First-principles data

Formula  Space group  System  Functional  Result
Zn₂InPS₂  #36  -  r²SCAN+rVV10  K0 74 GPa
Mg₂Ni₉Ge₈  #162  -  phonons alone in r²SCAN, at 300 K  electron λ_mfp (300 K, r2SCAN) 8.0 nm
TlPb₂InSe₄  #12  -  DFT-r2SCAN  K0 32 GPa
RuOsTe₂S₂  #7  -  optB86b-vdW  net magnetization 0.0 μB per atom
L12 CoNi3  Pm-3m  (100) surface  DFT-r2SCAN  specific surface energy 2.4 J/m^2
V₄CAs₃  #194  -  DFT-PBEsol  K0 190 GPa
La₃BiThSbHO₃  #25  temperature: 300  DFT-r2SCAN  κph ∥ c (300 K, BTE, r2SCAN) 2.49 W/mK
Mn₂Ti₃SnO₁₂  #35  -  r²SCANh  theoretical min. direct gap 2.13 eV; crystal density 5.11 g cm⁻³; decomposition energy (negative if stable) 36 meV/atom